DFT results

chalcopyrite As₂CdSi (I4̄2d, no. 122) by r2SCAN+rVV10 -> average electron effective mass 0.09 m₀